Calculated properties

HSE06 run on Mg₇Pd₂Ag(11-20) surface [P3m1], 6.9 Å thin film finished: computed band gap = 0.0 eV
HSE12 run on Zr₃Nb₂N₅(100) surface [C2/m], 13.8 Å thin film finished: computed band gap = 0.0 eV
PBEsol run on Sc₃RhGa₃Si₂(10-10) surface [P-62m], 11.3 Å thin film finished: surface energy = 1.5 J/m²
MACE-MPA-0 (machine-learned potential) run on Pt₅Cu(100) surface [C2/m], 11.6 Å thin film finished: surface energy = 1.8 J/m²
PET-OMat-S (machine-learned potential) run on ZrIr₂Co [C2/m] finished: elastic constant C44 = 169.2 GPa, Poisson's ratio (Hill average) = 0.261, longitudinal speed of sound in a polycrystal = 5.262 km/s, transverse speed of sound in a polycrystal = 2.993 km/s, elastic Debye temperature = 402.9 K
PBEsol run on HgZn₅Se₆ [R3], neutral Hg antisite on the Se site (Hg_Se) (site 3 of 4), supercell of 24 atoms (remark: doubtful) finished: net spin moment of the cell = 0.445 μB, largest spin moment on one atom = 0.052 μB
MGGAC run on Ga₂PBi(110) surface [I-42d], 10.4 Å thin film finished: ionization potential = 5.1 eV
mBEEF run on MgSc₂Ir, (110) film, around 9 Å in thickness, indices relative to the ordered structure's axes, outermost Ir exchanged for Co finished: density of states within about 0.2 eV of the Fermi level = 0.803 states/eV per atom
r2SCAN+SOC run on Sc₂HfGa(110) surface [P4/mmm], 9.0 Å thin film finished: surface energy = 1.4 J/m²
r2SCAN run on SrMg₃Cu(001) surface [P2₁/m], 13.7 Å thin film finished: work function = 3.7 eV
PET-OMAD-S (machine-learned potential) run on Ga₅Al₃As₆Sb₂ [Pm], neutral Ga antisite on the Sb site (Ga_Sb) (next to 1 Al and 3 Ga), 32-atom host supercell, chemical potentials taken from the elemental phases finished: formation energy = 1.4 eV
MACE-MPA-0+D3(BJ) (machine-learned potential) run on In₇GaSe₇S [Pm], neutral Se vacancy (V_Se) (site 2 of 7), 32-atom host supercell, chemical potentials taken from the elemental phases finished: formation energy = 2.3 eV
r2SCAN run on CdGa₂Se₂Te₂ [P1], Zn substitutional on Ga (Zn_Ga) (site 1 of 2), 1 out of 10 finished: computed widest gap near the Fermi level = 1.569 eV, computed gap between filled and empty levels = 0.000 eV
PBEsol run on Mn₃Pt(311) surface [Pm-3m], 5.4 Å thin film (remark: doubtful) finished: density of states within about 0.2 eV of the Fermi level = 1.164 states/eV per atom, spin polarisation near the Fermi level = -6.57 %, largest spin moment on one atom = 3.664 μB
r2SCAN run on Ni₂Zr₂Ge₃(010) surface [Cmcm], 8.5 Å thin film finished: surface energy = 0.9 J/m²
r2SCAN run on K₂CdSn [Cmcm], neutral Sn antisite on the Cd site (Sn_Cd), supercell of 32 atoms (remark: doubtful: the k-mesh, or the interpolation on it, may be too coarse) finished: mean outward shift of the defect site's first shell of neighbours = 0.133 Å, largest shift of a host atom = 0.136 Å
rVV10 run on TaNbMo₂S₈ [Pmm2] finished: density of states within about 0.4 eV of the Fermi level = 0.372 states/eV per atom
PBEsol run on SnGeSe4 [P-42c], neutral Se vacancy, 24-atom cell, from the pure elements finished: formation energy = 1.1 eV
AM05 run on Nb₃Ru [Pm-3n] finished: density of states within about 0.4 eV of the Fermi level = 0.766 states/eV per atom
r2SCAN run on FeCoNi [P4/mmm], (110) surface, 3.5 Å film finished: density of states within about 0.2 eV of the Fermi level = 0.836 states/eV per atom, spin polarisation near the Fermi level = -64.62 %, largest spin moment on one atom = 3.127 μB
mBEEF run on PuRu [Pm-3m], (110) surface, 4.7 Å film (remark: doubtful) finished: work function = 3.3 eV
PBEsol run on BiAs₃Se₆ [P2₁/m], Sb substitutional on Se (Sb_Se) (site 2 of 6), 1 out of 24 finished: substitution energy = 1.1 eV
optB88-vdW run on SrTiF6 [Fm-3m], (110) surface, 9.1 Å film finished: ionization potential = 8.1 eV
r2SCAN+rVV10 run on Mg₂Rh(110) surface [I4/mmm], 6.7 Å thin film (remark: doubtful: it includes the strain energy of another functional's geometry) finished: surface energy = 1.6 J/m²
PBEsol run on BaPd₄SnP₂ [P4/mmm], neutral Pd antisite on the Sn site (Pd_Sn), supercell of 32 atoms finished: density of states within about 0.4 eV of the Fermi level = 0.595 states/eV per atom
HLE17 run on SrAs [P-6m2], Pb substitutional on As (Pb_As), Pb doping level: 6.25% finished: computed widest gap near the Fermi level = 0.301 eV, computed gap between filled and empty levels = 0.000 eV
PBEsol run on ScAuAg(100) surface [P4/nmm], 3.5 Å thin film finished: surface energy = 1.5 J/m²
r2SCAN+rVV10 run on LaNiAu₂(110) surface [Cmcm], 11.5 Å thin film finished: work function = 4.4 eV
HISS run on In₅GaP₆(100) surface [C2], 6.2 Å thin film finished: computed smallest direct gap = 1.553 eV
PET-OMAD-S (machine-learned potential) run on TiRuAgAl [I-4m2] finished: lowest optical phonon at the zone centre (negative if imaginary) = 124.8 cm⁻¹
rSCAN run on 2H-tungsten(IV) telluride, Sn substitutional on Te (Sn_Te), 1 out of 16 (remark: doubtful: it includes the strain energy of another functional's geometry) finished: substitution energy = 2.4 eV
MS-PBEl run on TaCoSi [Pnma], Al substituting for Si, 1 in 8 finished: density of states within about 0.4 eV of the Fermi level = 0.452 states/eV per atom